Computed values

Cs2GeF2Cl4 (100) in I4/mmm, no. 139, 7.0 Å slab by HSE => EA 2.7 eV
Mo4C3Si in Pmm2 by vdW-DF => average DOS within approximately ±0.4 eV of the Fermi level 0.372 states/eV per atom
In2GaBAs4 in Pm, Se substituting for As (site 7 of 8), 1 in 16 by GGA-PBEsol => calculated energy gap between occupied and unoccupied states 0.000 eV
Ni5Pt6Mo (001) in Immm, no. 71, 5.7 Å slab by PET-OMat-S (machine-learned potential) => γ_surf 2.1 J/m^2
NiSrO3 (10-10) in P63mc, no. 186, 9.3 Å slab by PBEsol+DMFT => long-time d-shell moment in the paramagnet (maximum over sites) 0.042 Bohr magnetons, largest instantaneous d-electron local moment 1.176 Bohr magnetons
Ir2Rh7 in P-31m, Pt substituting for Ir, 1 in 6 by HSE (remark: doubtful: it includes the strain energy of another functional's geometry) => substitutional energy 0.1 eV
Al7CuPt4 in R3m, no. 160, neutral interstitial oxygen atom (O_{i}), 48-atom supercell, elemental reference states by BEEF-vdW (remark: doubtful: it includes the strain energy of another functional's geometry) => formation enthalpy -1.4 eV
MgCd7Te8 in I-42m, Al substituting for Cd (site 3 of 3), 1 in 14 by HSE => calculated largest energy gap near the Fermi level 1.581 eV, calculated energy gap between occupied and unoccupied states 0.000 eV